DFT results

1. BaSr2Ca4 (P3m1), (11-20) surface, 10.0 Å film: DFT-r2SCAN γ_surf 0.44 J m⁻²
2. SrLaCo(001) (Cmcm), 9.8 Å film: rMS-RPBEl (remark: doubtful: it includes the strain energy of another functional's geometry) γ_surf 0.49 J m⁻²
3. Ti5WZn2(100) (I4/mmm), 6.8 Å film: PET-MAD-S 1.6 (machine-learned potential) γ_surf 2.12 J m⁻²
4. BiPO4 (Cmcm), (100) surface, 7.0 Å film: DFT-r2SCAN γ_surf 0.44 J m⁻²
5. Ti4Mo3 (Cm), (010) surface, 6.3 Å film: PET-MAD-S 1.6 (machine-learned potential) γ_surf 2.66 J m⁻²
6. Zr3Ti2Ag(101) (P4/mmm), 11.9 Å film: DFT-HSE06 (remark: doubtful: it includes the strain energy of another functional's geometry) γ_surf 1.72 J m⁻²
7. IrRh3(100) (I4/mmm), 5.7 Å film: MS-B86bl (remark: doubtful: it includes the strain energy of another functional's geometry) γ_surf 2.80 J m⁻²
8. Au3Ag(0001) (P6_3/mmc), 4.8 Å film: MS0 γ_surf 0.77 J m⁻²
9. SrSn2Te3(11-20) (P-3m1), 11.3 Å film: PET-OMat-S (machine-learned potential) γ_surf 0.37 J m⁻²
10. CdGa2HfO6 (P-3m1), (10-10) surface, 11.9 Å film: DFT (LDA) (remark: doubtful: it includes the strain energy of another functional's geometry) γ_surf 0.85 J m⁻²
11. Mg3HfAu4(110) (P4/mmm), 4.6 Å film: PET-OMAD-S (machine-learned potential) γ_surf 1.04 J m⁻²
12. NbW8 (I4/mmm), (100) surface, 4.8 Å film: DFT-HSE06 (remark: doubtful: it includes the strain energy of another functional's geometry) γ_surf 4.76 J m⁻²
13. Au6Ag2In(010) (C2/m), 4.2 Å film: DFT-r2SCAN γ_surf 0.94 J m⁻²
14. β-PbO2 (P42/mnm), (001) surface, 3.4 Å film: DFT-r2SCAN γ_surf 0.90 J m⁻²
15. Eu2PBr(11-20) (R-3m), 4.2 Å film: PET-OMat-S (machine-learned potential) γ_surf 0.57 J m⁻²
16. HfSiC2(010) (Pmc2_1), 18.6 Å film: DFT-PBEsol γ_surf 2.11 J m⁻²
17. In2Ga2P3As(11-20) (P3m1), 6.0 Å film: PET-OMAD-S (machine-learned potential) γ_surf 0.61 J m⁻²
18. LaRu2GeP(100) (I4mm), 8.3 Å film: PET-OMat-S (machine-learned potential) γ_surf 1.56 J m⁻²
19. PuSb2(110) (Cmce), 6.5 Å film: PET-OMat-S (machine-learned potential) γ_surf 0.58 J m⁻²
20. Ta5Pd(100) (Cmmm), 4.6 Å film: DFT-PBEsol γ_surf 2.48 J m⁻²
21. Cu4Al (I4/m), (110) surface, 12.2 Å film: PET-OMat-S (machine-learned potential) γ_surf 1.72 J m⁻²
22. TaCrGaC(11-20) (P-3m1), 7.5 Å film: DFT-r2SCAN (remark: doubtful: differences from other cells or methods may come from unequal k-meshes, smearings or other settings) γ_surf 2.20 J m⁻²
23. FeIn2Se4(101) (I-42m), 5.1 Å film: PET-OMat-S (machine-learned potential) γ_surf 0.22 J m⁻²
24. In2Ga2AlSb5(100) (I-4m2), 6.7 Å film: DFT-r2SCAN γ_surf 0.54 J m⁻²
25. Ba2GaSnAs(010) (P2_1/m), 4.6 Å film: DFT-PBEsol γ_surf 0.60 J m⁻²
26. ZrTiSi(100) (P4/nmm), 9.4 Å film: PET-OMAD-S (machine-learned potential) γ_surf 2.20 J m⁻²
27. Ti2TaZn6(10-10) (P6/mmm), 18.9 Å film: DFT-HSE06 (remark: doubtful: it includes the strain energy of another functional's geometry) γ_surf 1.68 J m⁻²
28. ZrIrP(10-10) (P-62m), 16.6 Å film: DFT-r2SCAN γ_surf 2.10 J m⁻²
29. HfTi2GeO8(001) (Immm), 9.8 Å film: DFT-PBEsol γ_surf 0.83 J m⁻²
30. VRh (Cmmm), (100) surface, 11.5 Å film: DFT-PBEsol γ_surf 3.21 J m⁻²
31. PbHg4Se5(100) (Imm2), 8.8 Å film: HISS (remark: doubtful: it includes the strain energy of another functional's geometry) γ_surf 0.17 J m⁻²
32. AgIn2PSe2(100) (I-4m2), 8.4 Å film: DFT-PBEsol γ_surf 0.47 J m⁻²